Simulation summary

Compound  Symmetry  Case  Method  Remark  Formation energy per atom [eV/atom]
Pb1 S3 Sn1  Pnma, no. 62  -  DFT (PBEsol)  doubtful: it includes the strain energy of another functional's geometry  -0.48
Li2BiNbO6  R-3  -  r2SCAN meta-GGA  -  -2.04
NbW2MoS8  P3m1  -  DFT-LDA  doubtful: it includes the strain energy of another functional's geometry  -1.07
Cr1 Pt3 Si4  R3, no. 146  -  PET-OMat-S (machine-learned potential)  -  -0.41
Hf2 Mo1 Si4 Ti1  Pmmm, no. 47  -  r2SCAN meta-GGA  -  -0.34
Bi2 Se3  -  2D form  DFT (PBE)  -  -0.38
Al1 Fe1 La2 O6  I4/m, no. 87  -  DFT (PBE)  doubtful: the run may have ended in a false, metastable or unconverged electronic or spin state  -2.78
ordered In<sub>0.75</sub>Ga<sub>0.25</sub>P  R3m, no. 160  -  PET-OMAD-S (machine-learned potential)  -  -0.23